r2SCAN gives PbAu8In7Se16 (lead gold indium selenide) (P-4) a ρ of 6.83 g cm⁻³, an energy relative to the most stable decomposition products of 27 meV per atom and a cohesive energy of 3.17 eV per atom. r²SCAN+D4 predicts that S2SeTa5 (Pm) has a ρ of 11.33 g cm⁻³, an energy relative to the most stable decomposition products of 72 meV per atom and a total DOS at the Fermi energy of 0.52 per eV per atom. r2SCAN gives L10 NiPd a ρ of 10.63 g cm⁻³, an energy relative to the most stable decomposition products of 50 meV per atom, a cohesive energy of 4.34 eV per atom and a total DOS at the Fermi energy of 1.29 per eV per atom. r²SCAN+rVV10 gives Cu2ZnSiS4 (C2/m) a ρ of 3.94 g cm⁻³ and a cohesive energy of 3.99 eV per atom. Measurements on Cu2ZnSiS4 (orthorhombic, Pmn21) find a density of 3.94 g/cm³. r2SCAN predicts that divanadium pentoxide (Pnma) has a ρ of 3.35 g cm⁻³, an energy relative to the most stable decomposition products of 24 meV per atom and a cohesive energy of 5.82 eV per atom. Measurements on V2O5 (Pmmn) find a density of 3.36 g/cm³ (293 K). Measurements on V2O5 (orthorhombic, Pmmn) find a cohesive energy of 3802 kJ/mol (atomization energy at 0 K). r²SCANh predicts that MoO40Ta7TeV7 (Cm) has a ρ of 4.54 g cm⁻³ and an energy relative to the most stable decomposition products of 13 meV per atom. r2SCAN predicts that HgGa2O4 (mercury gallium oxide) (C2/m) has a ρ of 8.00 g cm⁻³, an energy relative to the most stable decomposition products of 7 meV per atom and a cohesive energy of 4.06 eV per atom. r²SCAN+rVV10 gives Be4As2O (R-3) a ρ of 3.24 g cm⁻³, an energy relative to the most stable decomposition products of 251 meV per atom and a cohesive energy of 4.24 eV per atom. r2SCAN gives calcium dicarbide-III a ρ of 2.20 g cm⁻³, an energy relative to the most stable decomposition products of 90 meV per atom and a cohesive energy of 5.91 eV per atom. Experimentally, it has a density of 2.17 g/cm³ (III, X-ray density). r2SCAN gives the Pt-In compound Pt6In (P63/m) a ρ of 19.14 g cm⁻³, a cohesive energy of 5.39 eV per atom and a total DOS at the Fermi energy of 1.248 per eV per atom. r2SCAN gives AsBFe4Ge (P4/mbm) a ρ of 7.46 g cm⁻³, an energy relative to the most stable decomposition products of 78 meV per atom, a cohesive energy of 4.59 eV per atom and a total DOS at the Fermi energy of 0.53 per eV per atom. r2SCAN predicts that wurtz-stannite Cu2MgSe4Si has a ρ of 4.68 g cm⁻³, an energy relative to the most stable decomposition products of 14 meV per atom and a cohesive energy of 3.68 eV per atom. Experiment gives Cu2MgSe4Si (Pmn21) a density of 4.676 g/cm³ (orthorhombic, single crystal, calculated from X-ray cell). r²SCAN+rVV10 gives B8C8Nd7S2SeTe2 (P1) a ρ of 6.16 g cm⁻³, an energy relative to the most stable decomposition products of 26 meV per atom and a total DOS at the Fermi energy of 0.14 per eV per atom. r2SCAN gives Mn2O12Rb5 (P-1) a ρ of 3.49 g cm⁻³, an energy relative to the most stable decomposition products of 23 meV per atom and a cohesive energy of 3.80 eV per atom. r2SCAN gives Sc6Ni15Si7 (scandium nickel silicide) (R-3m) a ρ of 6.14 g cm⁻³, an energy relative to the most stable decomposition products of 40 meV per atom, a cohesive energy of 5.26 eV per atom and a total DOS at the Fermi energy of 0.66 per eV per atom. r²SCAN+rVV10 gives sodium tetratitanate (P-3c1) a ρ of 3.93 g cm⁻³, an energy relative to the most stable decomposition products of 157 meV per atom and a cohesive energy of 6.15 eV per atom. r2SCAN gives W8Mo2N11 (tungsten molybdenum nitride) (Cmmm) a ρ of 12.49 g cm⁻³, a cohesive energy of 6.48 eV per atom and a total DOS at the Fermi energy of 0.253 per eV per atom. r2SCAN gives Be5TiN4 (beryllium titanium nitride) (R3m) a ρ of 3.43 g cm⁻³, an energy relative to the most stable decomposition products of 93 meV per atom and a cohesive energy of 5.50 eV per atom. r²SCAN+rVV10 gives AlCl15K16Mg15STe16 (P1) a ρ of 3.15 g cm⁻³, an energy relative to the most stable decomposition products of 25 meV per atom and a cohesive energy of 3.30 eV per atom. r2SCAN gives the La-Ag-Cd-Tl compound LaAg2Cd8Tl (I41/amd) a ρ of 9.06 g cm⁻³, an energy relative to the most stable decomposition products of 32 meV per atom, a cohesive energy of 1.87 eV per atom and a total DOS at the Fermi energy of 0.26 per eV per atom. r²SCAN+U gives Ni31MnO32 (nickel manganese oxide) (Immm) a ρ of 6.73 g cm⁻³ and an energy relative to the most stable decomposition products of 2 meV per atom. r2SCAN predicts that Ca3Ga (Pnma) has a ρ of 2.36 g cm⁻³, a cohesive energy of 2.58 eV per atom and a total DOS at the Fermi energy of 0.365 per eV per atom. r²SCAN+rVV10 gives Bi2ClO2Se (P4/nmm) a ρ of 8.08 g cm⁻³, an energy relative to the most stable decomposition products of 126 meV per atom, a cohesive energy of 3.56 eV per atom and a total DOS at the Fermi energy of 0.15 per eV per atom. r²SCAN+rVV10 predicts that lanthanum orthoniobate (P21/c) has a ρ of 6.02 g cm⁻³, an energy relative to the most stable decomposition products of 24 meV per atom and a cohesive energy of 7.18 eV per atom. In the lab, LaNbO4 (monoclinic, C2/c) shows a density of 5.906 g/cm³ (powder, X-ray density, XRD unit cell). r²SCAN+rVV10 gives SnSi7 (tin silicide) (P63mc) a ρ of 3.03 g cm⁻³, an energy relative to the most stable decomposition products of 74 meV per atom and a cohesive energy of 4.57 eV per atom. r²SCAN+U gives CsVF3 (P63/mmc) a ρ of 4.35 g cm⁻³ and an energy relative to the most stable decomposition products of 33 meV per atom. r2SCAN gives CsAg2VSe3S (C2) a ρ of 4.87 g cm⁻³, an energy relative to the most stable decomposition products of 41 meV per atom and a cohesive energy of 3.43 eV per atom. PBEsol gives η-carbide-type Cr3OTi3 a ρ of 6.15 g cm⁻³, an energy relative to the most stable decomposition products of 4 meV per atom and a total DOS at the Fermi energy of 0.76 per eV per atom. r2SCAN predicts that Er3Zn4Si4 (erbium zinc silicide) (C2/m) has a ρ of 7.10 g cm⁻³ and a total DOS at the Fermi energy of 0.336 per eV per atom. r²SCAN+rVV10 predicts that Sr2HfTe4 (Pbam) has a ρ of 5.92 g cm⁻³, an energy relative to the most stable decomposition products of 86 meV per atom and a cohesive energy of 4.44 eV per atom. r2SCAN predicts that BaTa4O6 (P4/mmm) has a ρ of 11.10 g cm⁻³, a cohesive energy of 7.30 eV per atom and a total DOS at the Fermi energy of 0.173 per eV per atom. r2SCAN gives ruthenium monoboride (Pmma) a ρ of 9.09 g cm⁻³, an energy relative to the most stable decomposition products of 250 meV per atom, a cohesive energy of 6.33 eV per atom and a total DOS at the Fermi energy of 0.34 per eV per atom.